First-principles data

With PET-OMAD-S (machine-learned potential), we obtain for the hafnium niobium nitride Hf2NbN3 in P-3m1, no. 164 (under uniaxial strain of +3% in the [0001] direction) a cell volume per atom of 11.2 Å³/atom.

With DFT (r2SCAN), we obtain for the scandium yttrium aluminum nitride ScYAlN3 in P3m1, no. 156 a cell volume per atom of 14.3 Å³/atom.